DFT results

Calculations on an O vacancy near the interface of SiO2 on Si0.75Ge0.25(001) strained to Si (distance from interface 1 into the amorphous SiO2: 0.4 Å) with DFT-r2SCAN (remark: one site in one model; one charge is only metastable; the same calculation in HSE06 missed its lab check) yield an Et − Ev (+2/+1), Si0.75Ge0.25 of -0.29 eV, an Et − Ev (+2/0), Si0.75Ge0.25 of -1.59 eV and an Et − Ev (+1/0), Si0.75Ge0.25 of -2.89 eV. With HISS, we obtain for interstitial oxygen close to the interface of a HfO2/SiO2 bilayer on (001)-oriented Si0.75Ge0.25 biaxially strained to the Si lattice constant (0.0 Å into the Si0.75Ge0.25 from interface 1, the upper (001) face of Si0.75Ge0.25 against SiO2, bonded to 2 Si at charge 0, bonded to 2 Si at charge -2) (remark: one site in one model; one charge is only metastable; its rebonding leaves an atom further out short of a bond; not converged with the cell's size; the same calculation in HSE06 missed its lab check) an Et − Ev (-1/-2), Si0.75Ge0.25 of 1.31 eV.